HSE12s gives Z phase (NbCrN) a DOS within ~0.4 eV of E_F of 0.319 states/eV per atom.
BLYP gives MoW2O8 [Amm2] a DOS within ~0.4 eV of E_F of 0.303 states/eV per atom.
HSE predicts that an Ag-for-Cu substitution in Ni3CuO [Pm-3m] (site fraction 1/8) (remark: doubtful: the cell isn't fully relaxed) has a DOS within ~0.4 eV of E_F of 0.454 states/eV per atom.
GGA-PBEsol predicts that a Ca-for-Mn substitution in MnSn2 (manganese distannide) [I4/mcm] (x_Ca = 25%) has a DOS within ~0.4 eV of E_F of 0.607 states/eV per atom, a DOS spin polarization near E_F of -20.80 %, a total spin magnetic moment of the cell of 6.194 μB and a highest spin magnetic moment among all atomic sites of 3.452 μB.
HSE predicts that an Y-for-Sn substitution in D019 Ni3Sn (site fraction 1/6) has a DOS within ~0.4 eV of E_F of 0.404 states/eV per atom.
GGA-PBEsol predicts that a neutral missing vanadium atom in ZrVO4 [P2/c] (24 atoms per supercell) has a DOS within ~0.4 eV of E_F of 0.288 states/eV per atom, a DOS spin polarization near E_F of -38.64 %, a total spin magnetic moment of the cell of 0.996 μB and a highest spin magnetic moment among all atomic sites of 0.269 μB.
GGA-PBEsol gives a Cd-for-vanadium substitution in D022 vanadium trialuminide [I4/mmm] (site fraction 1/9) a DOS within ~0.4 eV of E_F of 0.394 states/eV per atom.
LDA predicts that CaCu3O4 [Cmmm] has a DOS within ~0.4 eV of E_F of 0.369 states/eV per atom and a highest spin magnetic moment among all atomic sites of 0.000 μB.
r²SCAN predicts that a neutral missing Sn atom in Ni9InSn2 [P4/mmm] (48 atoms per supercell) has a DOS within ~0.4 eV of E_F of 0.739 states/eV per atom, a DOS spin polarization near E_F of -42.28 %, a total spin magnetic moment of the cell of 8.771 μB and a highest spin magnetic moment among all atomic sites of 0.512 μB.
HSE gives a neutral Ti-on-Zn antisite defect (site 5 of 5) in TiAg3Zn12 [P4/mmm] (32 atoms per supercell) a DOS within ~0.4 eV of E_F of 0.307 states/eV per atom.
GGA-PBEsol gives Y6AlSb2 [P-62m] a DOS within ~0.4 eV of E_F of 1.380 states/eV per atom.
HSE predicts that a Cd-for-In substitution in MgAuIn [F-43m] (site fraction 1/16) (remark: doubtful) has a DOS within ~0.4 eV of E_F of 0.390 states/eV per atom.